Computed values

Task: estimate the r2SCAN+D3(BJ) result for an isolated sheet of rhombohedral Bi2Se3 (number of layers: 1).
Answer: electron band mass 0.13 mₑ

Q: What does DFT (r2SCAN) give for Cs2NbSbO6 (Fm-3m)?
A: The electron band mass is 0.32 mₑ.

Task: estimate the GLLB-SC result for an isolated sheet of rhombohedral WS2 (number of layers: 1).
Answer: electron band mass 0.31 mₑ

Q: What does DFT-PBE give for GeSiS3O (P1)?
A: The electron band mass is 1.04 mₑ.